First-principles data

r²SCAN, quasi-harmonic to first order gives Nb₂Ni [P4₂/mnm, No. 136] a r²SCAN orientation-averaged coefficient of linear thermal expansion at 300 K of 7.3 10⁻⁶/K, an average linear thermal expansion coefficient from 300 to 1000 K calculated with r2SCAN of 7.7 10⁻⁶/K, an average Grüneisen parameter at 300 K (r2SCAN) of 1.62 and a constant-volume thermal pressure coefficient at 300 K from the r2SCAN functional of 4.22 MPa/K.
r²SCAN, harmonic predicts that ZnBe₁₅O₁₆ [P4̄m2, No. 115] (at: X) has a r2SCAN-calculated lowest optical vibrational frequency at Γ (minus sign for imaginary modes) of 70 1/cm, a r2SCAN frequency of the highest-lying Γ phonon before the LO-TO correction of 1089 1/cm, an ω_min at cell-doubling q-points (r2SCAN, negative if imaginary) of 37 1/cm, a r2SCAN imaginary soft-mode frequency (most negative value, 0 if none) of 0 1/cm, a r²SCAN maximum phonon frequency ω_max of 1093 1/cm and an average phonon frequency (r2SCAN) of 609 1/cm.
Boltzmann equation in r²SCAN+rVV10 predicts that MgBe₂Te₃ [Cc, No. 9] has a relative coherence contribution to the lattice thermal conductivity at 300 K (BTE, r2SCAN) of 0.72 %, an anisotropy factor κ_lat(max)/κ_lat(min) at T = 300 K from the BTE with the r2SCAN meta-GGA of 1.09, a smallest eigenvalue of the κL tensor at 300 K (r2SCAN-BTE) of 14.66 W/(m K), a mean relative phonon linewidth at 300 K (BTE, r2SCAN) of 0.53 % and an isotropically averaged lattice contribution to the thermal conductivity at 300 K (vdW-corrected r2SCAN) of 15.5 W/(m K).
r2SCAN gives TlBaNbO₄ [P2₁2₁2₁, No. 19] a shear modulus of elasticity of 23 GPa and a modulus of elasticity in tension of 61 GPa.
G₀W₀@r²SCAN predicts that PtZn₄ [Cm, No. 8] has a λ_IMFP of electrons at an energy of 5 eV (G0W0) of 2.5 nm, a quasihole lifetime at 2 eV from one-shot GW of 11.5 fs and a hole IMFP at 2 eV (G0W0) of 3.7 nm.
r²SCAN+DMFT at 600 K predicts that CuNi₆O₁₂ [C2/m, No. 12] (double counting: following, bands: r2scan, kelvin: 600) has a resistivity change with the assumed scattering rate scaled by 0.1 of 42 % and an electronic contribution to the thermal conductivity of the paramagnetic phase at 600 K (DMFT) of 3.3 W/(m K).
HSE06, on the structure from r²SCAN+rVV10, of the electrons alone, at long wavelengths predicts that PoO(SeO3) [Pmc21] has a HSE06-calculated refractive-index anisotropy Δn of 0.124 and an index of refraction calculated with HSE06 of 2.164.
r2SCAN gives a (112̄0)-oriented Hf₅Si₃B surface [P6₃/mcm, No. 193] a γ_surf of 2.2 J m⁻².
HSE06 predicts that Te5S [C2] has a computed VBM–CBM gap of 0.9 eV.
r2SCAN gives Li₂BaY₄Te₆ [R3m, No. 160] a ΔEf of -1.5 eV atom⁻¹.
r²SCAN+U predicts that Li7V2O6F3 [Cmcm] has a ΔEf of -2.7 eV atom⁻¹.
Boltzmann equation in PET-MAD, on a structure that the potential relaxed and DFT didn't predicts that Ba₄SrV₃O₁₂I [P3̄, No. 147] (temperature: 300) has an average phonon linewidth as a percentage of frequency at 300 K from a BTE calculation with a machine learning potential (MLP) of 10.52 %.